* indium phosphide, substitutional Pt on the In site (PtIn), M$_{tot}$ = 2 μ_B at q = +1, M$_{tot}$ = 3 μ_B at q = 0: r²SCAN (remark: the spin is unsure; this method missed its lab check) E(+/0) - E$_{VBM}$ 0.21 eV, E$_{CBM}$ - E(+/0) 0.82 eV
* amorphous oxide of In and Zn in the atomic ratio 5:1, In atom (with a share of the trapped electrons; neighbours O at 2.18, 2.25, 2.28, 2.30 and 2.41 Å; nearest metal In at 3.14 Å; 1.65 Å from the defect) at an O vacancy (charge 0; the missing O was bonded to 3 In; nearest metals In at 1.7 Å, In at 1.8 Å, In at 2.1 Å, In at 3.5 Å and In at 3.8 Å): r²SCAN (remark: not checked against measurements; a learned potential made the glass; it may ionize in a larger cell; with the core hole its sign may differ) initial-state chemical shift of the In 1s binding energy from its mean in the defect-free film 0.65 eV, initial-state chemical shift of the In 1s XPS binding energy from the same atom's defect-free value 0.47 eV
* C (space group Fd-3m), Mg on C's site next to Si on C's site, charge +1, spin 1/2, about Cs symmetry, nucleus: C with 4 C at 1.52 to 1.55 Å, 2.34 Å from the atom with the most spin, mean of 2 alike: DD-PBE0 on HSE06 geometries (remark: probably depends on the cell's size) isotropic HFCC for ¹³C 11.4 MHz, dipolar part of the ¹³C hyperfine interaction, (A∥ − A$_{iso}$)/2 4.65 MHz, Voronoi atomic spin population ρ 0.031 electrons
* hydroxylated w-ZnO(0001) with a bridging OH coverage of 5.6 nm⁻², surface Zn atom (bonded to 4 O; 1.3 Å below the adsorbate-free surface's top heavy atom; one of 3 alike) beside intact adsorbed Hf(NMe2)4, at a coverage of 0.92/nm²: PBEsol ΔSCF on r²SCAN+rVV10 geometries (remark: its lab check passed, but had no case like this; the slab has an unscreened polarization field; the slab's own field lowers the top's lines by roughly 0.2 eV against the substrate's; its calibration, in a metal, may not carry over; a bond of the surface opens; less sure, as electrons probably drifted into a level that the hole pulls down) Zn 2p3/2 BE (vs. E$_{vac}$ of the adsorbate-free surface, one-point calibration to experiment) 1024.49 eV